{"compound": "C17Fe5PdO16", "space_group": "P-1, No. 2", "method": "rVV10", "computed smallest direct gap [eV]": 1.522}